Q: What does r2SCAN+D3(BJ)-ATM give for ZnCd5S5Se [#3]?
A: The hole mass (harmonic mean over directions) is 0.370 m_e and the energy of mixing from Zn6S5Se and Cd6S5Se in the C222 structure is 5.068 meV/atom.

Task: estimate the PBEsol+D3(BJ) result for Ga2SeS [#6].
Answer: hole mass (harmonic mean over directions) 0.346 m_e

Q: What does WC give for CsAuClF2 [C2/m] (remark: doubtful)?
A: The hole mass (harmonic mean over directions) is 3.376 m_e.

Q: What does DFT-LDA give for CsRbAg2S6 [#5]?
A: The hole mass (harmonic mean over directions) is 1.283 m_e.

Task: estimate the rVV10 result for a sheet of AgCrP2S6 [P2/c] (1 layer) (remark: not the ground state; doubtful).
Answer: hole mass (harmonic mean over directions) 1.853 m_e

Task: estimate the DFT (PBEsol) result for BeCd4Se5 [#82].
Answer: hole mass (harmonic mean over directions) 0.218 m_e, shear modulus (Hill average) 19.81 GPa, Young's modulus (Hill average) 53.21 GPa, elastic constant C11 77.60 GPa, elastic constant C12 42.50 GPa and elastic constant C13 48.76 GPa

Task: estimate the DFT (PBEsol) result for In2AlPAs2 [#119].
Answer: hole mass (harmonic mean over directions) 0.110 m_e, shear modulus (Hill average) 32.38 GPa, Young's modulus (Hill average) 83.22 GPa, elastic constant C11 115.1 GPa and elastic constant C12 29.00 GPa

Q: What does r2SCAN meta-GGA give for CdMg2O3 [#36] (remark: doubtful)?
A: The hole mass (harmonic mean over directions) is 1.319 m_e.

Task: estimate the HSE06 hybrid DFT result for OsGe [#198].
Answer: hole mass (harmonic mean over directions) 0.756 m_e and median energy of the optical transitions 4.334 eV

Task: estimate the r2SCAN+D3(BJ) result for a freestanding sheet of Sr2ZnO2I2 [#139] (1 layer).
Answer: hole mass (harmonic mean over directions) 0.493 m_e

Q: What does r2SCAN meta-GGA give for KNa2YBrCl5 [P1] (remark: doubtful)?
A: The hole mass (harmonic mean over directions) is 3.309 m_e.

Q: What does DFT (PBEsol) give for Ga2Al5N7 [#12] (remark: doubtful)?
A: The hole mass (harmonic mean over directions) is 0.776 m_e.

Q: What does DFT-LDA give for half-Heusler HfRhAs (remark: doubtful: the gap is so narrow that the bands may be inverted)?
A: The hole mass (harmonic mean over directions) is 0.198 m_e.

Task: estimate the r2SCAN meta-GGA result for Cs2Ca2H2ClF3 [Fmmm].
Answer: hole mass (harmonic mean over directions) 1.003 m_e, shear modulus (Hill average) 23.39 GPa, Young's modulus (Hill average) 57.91 GPa, Poisson's ratio (Hill average) 0.238, longitudinal speed of sound in a polycrystal 4.434 km/s and transverse speed of sound in a polycrystal 2.600 km/s

Task: estimate the rVV10 result for a sheet of Bi2STeI2 [Pm] (2 layers).
Answer: hole mass (harmonic mean over directions) 1.002 m_e

Task: estimate the PBEsol+D3 result for RbAlSe2 [C2/c].
Answer: hole mass (harmonic mean over directions) 0.994 m_e